Computed values

formula & space group & system & functional & result \\
\hline
InGa3Al2N6 & P31m & (10-10) surface, 14.5 Å film & MVS & theoretical VBM–CBM gap 2.7 eV \\
Mg$_{2}$Sc$_{2}$Au$_{3}$Zn & P-4m2 & In dopant on a Mg site (In$_{Mg}$), 1 out of 8 & r²SCAN & ΔE$_{sub}$ 0.2 eV \\
lead dioxide (PbO$_{2}$) & Pnma & - & r2SCAN+SOC & electronic DOS in a window of about ±0.4 eV centered on the Fermi energy 0.538 states/eV per atom \\
GaAl$_{6}$As$_{6}$Sb & Cm & neutral As-on-Al antisite defect (As$_{Al}$) (site 2 of 6), 42 atoms per supercell, pure elements as reference & PET-OMat-S+D3(BJ) (machine-learned potential) & defect formation energy 1.9 eV \\
CaYO$_{2}$Cl & C2/m & (010) face, 7.9 Å slab & HISS & theoretical minimum direct energy gap 5.531 eV \\
CuBO$_{2}$ & I-42d & - & r²SCAN & volume 8 Å³/atom \\
HfZr3Se6Te2 & P3m1 & neutral Te interstitial, 36-atom cell & TASK & electronic DOS in a window of about ±0.4 eV centered on the Fermi energy 0.225 states/eV per atom \\
LiSr$_{3}$Ru$_{2}$O$_{9}$ & P-3 & W dopant on a Sr site (W$_{Sr}$) (site 1 of 2), 1 out of 9 & PBEsol+DMFT & largest paramagnetic-state d-shell local moment at long times 1.048 Bohr magnetons; max. instantaneous d moment 1.936 Bohr magnetons \\
Mg$_{2}$Ge$_{3}$O$_{8}$ & C2/m & - & evGW0@r2SCAN & theoretical VBM–CBM gap 6.4 eV \\
CaAg$_{4}$ZnGa$_{2}$ & R-3m & (10-10) face, 5.1 Å slab & GGA-PBEsol & vacuum work function 3.9 eV \\
Sn$_{2}$Te$_{5}$ & C2/m & - & r²SCAN & theoretical minimum direct energy gap 0.701 eV \\
Ge$_{2}$BiInTe$_{5}$ & P3m1 & neutral Te vacancy defect (v$_{Te}$) (site 4 of 5), supercell of 36 atoms & LDA & electronic DOS in a window of about ±0.4 eV centered on the Fermi energy 0.330 states/eV per atom \\